{"compound": "(H3O)K(HSO4)2", "space_group": "P21/c", "method": "hybrid DFT (HSE06)", "calculated direct band gap [eV]": 7.54, "calculated E_gap with SO coupling [eV]": 7.54}
{"compound": "NaCuGa₂Se₄", "space_group": "I-4, #82", "method": "hybrid DFT (HSE06)", "calculated direct band gap [eV]": 1.80, "calculated E_gap with SO coupling [eV]": 1.78}
{"compound": "PbMo(BO₃)₂", "space_group": "R-3, #148", "method": "r2SCAN+U", "calculated direct band gap [eV]": 1.46, "calculated E_gap with SO coupling [eV]": 1.15}
{"compound": "CsRbHgCl₄", "space_group": "P2₁/m, #11", "method": "hybrid DFT (HSE06)", "calculated direct band gap [eV]": 4.10, "calculated E_gap with SO coupling [eV]": 4.09, "calculated smallest direct gap including spin–orbit coupling (SOC) [eV]": 4.09}
{"compound": "C12H8BrFO", "space_group": "Cc", "method": "hybrid DFT (HSE06)", "calculated direct band gap [eV]": 4.34, "calculated E_gap with SO coupling [eV]": 4.29}
{"compound": "Ba₂MgGa₂P₄", "space_group": "C2/m, #12", "method": "hybrid DFT (HSE06)", "calculated direct band gap [eV]": 1.19, "calculated E_gap with SO coupling [eV]": 0.91}
{"compound": "Sr3WO6", "space_group": "C2/m", "method": "GW (G0W0 from r2SCAN)", "calculated direct band gap [eV]": 5.18, "quasiparticle residue at the top of the valence band": 0.75, "spectral weight of the quasiparticle peak at the CBM": 0.81, "calculated E_gap with SO coupling [eV]": 4.94, "calculated smallest direct gap including spin–orbit coupling (SOC) [eV]": 5.15}
{"compound": "Ca2CoHfO6", "space_group": "P21/c", "method": "hybrid DFT (HSE06)", "calculated direct band gap [eV]": 2.81, "calculated E_gap with SO coupling [eV]": 2.79}